- gas-phase reaction VCl3(hmds) → VCl3 + hmds, hmds: bis(trimethylsilyl)amido: ωB97M(2)//PBE0-D3(BJ) (remark: not checked against measurements) bond dissociation enthalpy at 298 K 345.8 kJ/mol
- gas-phase reaction Ti(NMe2)3(Me-amd) → Ti(NMe2)3 + Me-amd, Me-amd: N,N'-dimethylacetamidinato: a collision-limit estimate on r²SCAN-D4//PBE0-D3(BJ) (remark: not checked against measurements) log10 of an upper bound on the high-pressure rate constant in s⁻¹ (200 °C) -20.5, log10 of an upper bound on the high-pressure rate constant in s⁻¹ (300 °C) -13.4, log10 of an upper bound on the high-pressure rate constant in s⁻¹ (400 °C) -8.4
- single Li atom on free-standing monolayer 1H-WSe2 with a single W vacancy: HSE06+rVV10 on r²SCAN+rVV10 geometries (remark: not checked against measurements; a trap on the path costs more to leave; from below, a trap on the path costs more to leave; leaving the opening costs more; this method shows no barrier at that structure) barrier to pass through the sheet from where it lands (from above) -0.03 eV, barrier to pass through the sheet from where it lands (from below) -0.03 eV
- InGaZnO4 with an amorphous structure, Zn atom (bonded to 4 O; 3.61 Å from the defect) at an O vacancy holding one H (charge -1; as H on metal; the missing O was bonded to 1 In, 1 Ga and 1 Zn; nearest metals In at 1.8 Å, Zn at 1.9 Å, Ga at 2.1 Å, In at 2.7 Å and In at 3.5 Å): r2SCAN meta-GGA (remark: such values missed their lab check; a learned potential made the glass; it may ionize in a larger cell; metals trap two of the electrons, and in HSE06 such forms are almost never as stable as charge +1) quadrupole coupling C_Q of ⁶⁷Zn 20.2 MHz, field-gradient asymmetry η 0.59
- hydroxylated α-cristobalite SiO2(101) with 4.9 single silanols per nm², reaction O-BCl2* + H2O + H2O → O-BCl(OH)* + HCl + H2O (co-reactant's ligand exchange; following O-H* + BCl3 → O-BCl2* + HCl; the grafted B is bonded to one O of the surface), cell cross-section 1.63 nm² parallel to the surface: r²SCAN+rVV10 lower bound on the transition state's imaginary frequency 107 cm-1
- 180° domain wall on (110) in ferroelectric orthorhombic Pca2_1 HfO2 with Al substituted for Hf at the wall, with the tetragonal pattern reversed and the polar layers in register, charge -1, defect at (0, 0, 0) of the non-polar parent's cell, one defect per 73 Å² of wall, wall moving with oxygen crossing the cation plane: r²SCAN on r²SCAN+rVV10 geometries (remark: not checked against measurements; depends on the cell's width; a lower path may be missing; uncorrected for its images' field, which can attract the wall) barrier for the wall to step through the defect (easier direction) 0.326 eV, barrier for the wall to step through the defect (harder direction) 0.503 eV, highest overall climb for the wall to pass the defect (easier direction) 0.478 eV, highest overall climb for the wall to pass the defect (harder direction) 0.503 eV
- bare Co(0001), full inhibitor layer of butanethiol (bound by BuSH → C4H9S* + ½ H2), 1.47 nm² cell, 6.1 molecules per nm²: r²SCAN+rVV10 (remark: this method missed its lab check on layers' densities and losses) mean reaction energy per molecule -1.93 eV, reaction energy of putting back the most weakly held molecule -2.07 eV
- gaseous SeOF⁺, singlet, cation of: fluorooxoselenium: ωB97X-D3(BJ) Se-O distance 1.550 Å, Se-F distance 1.668 Å, F-Se-O angle 106 degrees
- 4H-SiC, Ru incorporated on the Si sublattice, 4H host, defect of charge 0 at the Si site having 4 C atoms between 1.89 and 1.90 Å away: r2SCAN meta-GGA (remark: such values missed their lab check) initial-state C 1s binding-energy shift from the perfect crystal (one atom 2.0 Å from the defect's centre, the lower in value of 2 sorts there) 0.21 eV, initial-state C 1s binding-energy shift from the perfect crystal (mean over 3 atoms 2.0 Å from the defect's centre, the higher in value of 2 sorts there) 0.33 eV
- amorphous indium gallium zinc oxide with an atomic ratio of In:Ga:Zn = 1:1:2, O atom (bonded to 2 In and 1 Zn; 3.59 Å from the defect) at interstitial H (charge +1; as a hydroxyl; nearest metals Zn at 2.3 Å, In at 2.6 Å, In at 2.8 Å, Ga at 2.8 Å and Zn at 3.3 Å): LAK on r²SCAN geometries (remark: such values missed their lab check; a learned potential made the glass) quadrupole coupling C_Q of ¹⁷O 5.31 MHz
- amorphous Si3N4 functionalized with fluorine at 4.3 atoms/nm² and NH at 4.3 groups/nm², tetrakis(dimethylamido)hafnium adsorbed, at a gas pressure of 10 Pa, in a 1.16 nm² simulation cell: transition-state theory on optB88-vdW//r²SCAN+rVV10 (remark: not checked against measurements; one patch of a glass that a learned potential made; the slab has a lower form) log10 of the equilibrium fractional coverage by the intact molecule, ignoring reactions (250 °C) -4.9
- amorphous indium gallium zinc oxide with an atomic ratio of In:Ga:Zn = 3:2:1, O atom (bonded to 1 In and 2 Ga at 1.85 to 2.16 Å), quenched structure 2, no defects: r2SCAN meta-GGA (remark: such values missed their lab check; a learned potential made the glass) quadrupole coupling C_Q of ¹⁷O -4.66 MHz, field-gradient asymmetry η 0.52
- O diffusion along the Σ9 (114)[1-10] symmetric tilt grain boundary in fcc Rh: r2SCAN meta-GGA (remark: this method missed its lab check) segregation energy from its most stable site in bulk Rh (negative if bound) -1.23 eV
- the reaction SiClI2* → SiI2* + Cl* on Si-terminated TaSi2(10-12): harmonic transition-state theory on r²SCAN+rVV10//rev-vdW-DF2 (remark: the same calculation in rev-vdW-DF2 missed its lab check on barriers) log10 of the forward rate constant in s⁻¹ (200 °C) 8.7, log10 of the forward rate constant in s⁻¹ (300 °C) 9.4, log10 of the forward rate constant in s⁻¹ (400 °C) 9.9, log10 of the backward rate constant in s⁻¹ (300 °C, per site at unit coverages) 6.9
- Ag in place of one Al atom in the top plane of the Al-terminated Al3Ti(110) surface: r²SCAN+rVV10 on rescaled rev-vdW-DF2 geometries (remark: the same calculation in rev-vdW-DF2 missed its lab check on pure metals) substitution energy (Ag taken from solid Ag, Al returned to solid Al) 0.69 eV, segregation energy (from the like site 5.4 Å deep, negative if this site is favored) -0.47 eV
- the aqueous cleavage of the Ge-Si bond of Ge(SiH3)F2-SiH3 (a cluster model of SiGe) by F⁻, 3 further explicit waters, etchant at 1 mol/L, associative path: LC-ωPBE-D3(BJ)/SMD//B3LYP-D4 (remark: this method missed its lab check; in ωB97M-V/SMD it lies below a neighboring minimum, so is no barrier from that side) Gibbs energy of the fourth transition state relative to the separated reactants (H transfer, 25 °C) 139.4 kJ/mol